Calculated properties

Si(100)-(2×1) in the aligned arrangement of OH and H, one of each per dimer, the OH all on the same side of the row, recoil ejection of Si from the surface, 0 K, 1.18 nm² cell, one trajectory: Si kicked outward along the normal with 14.11 eV, 4 Si-Si bonds to the surface, 3.26 Å below the topmost atom | r²SCAN molecular dynamics | magnetic moment within the Si's atomic spheres (at 53.76 fs) 0.36 μB | magnetic moment within the Si's atomic spheres (at 65.36 fs) 0.43 μB | magnetic moment within the Si's atomic spheres (at 77.36 fs) 0.48 μB | magnetic moment within the Si's atomic spheres (at 90.86 fs) 0.52 μB | magnetic moment within the Si's atomic spheres (at 105.86 fs) 0.56 μB | magnetic moment within the Si's atomic spheres (at 120.86 fs) 0.57 μB